Formula	System	Method	Remark	Result
F/NH-terminated β-Si₃N₄(0001) (6.0 F/nm², 6.0 NH/nm²)	etch step (*N)2(*NH)SiF + HF(g) + H2O(g) → (*N)(*NH)SiF2 + *NH + H2O(g) (HF breaking the Si-N back bond (to *N), with H2O as the proton's relay), periodic slab with a lateral area of 1.50 nm²	rev-vdW-DF2//r2SCAN+rVV10	not checked against measurements; a better way to the gas may need less	energy required to desorb the volatile reaction product 0.41 eV
F-terminated Si(100)-(2×1), one F per dimer atom	etch step (*Si)SiF3 + Br(g) → *Si• + SiBrF3(g) (Br• breaking the last Si-Si back bond; once the site has reacted with 2 F2), lateral cell area of 1.18 nm²	rev-vdW-DF2//r2SCAN+rVV10	not checked against measurements; its electronic state is in doubt	reaction energy of the product desorption step 0.39 eV
α-cristobalite SiO₂(101) surface with 4.9 Si-CH₃ groups per nm²	etch step (*O)3Si(CH3) + HF(g) + NH3(g) → (*O)2SiF(CH3) + *OH + NH3(g) (HF breaking the Si-O back bond, with NH3 as the proton's relay), periodic slab with a lateral area of 1.63 nm²	HSE06-D3(BJ)//r2SCAN+rVV10	not checked against measurements; a better way to the gas may need less	energy required to desorb the volatile reaction product 0.18 eV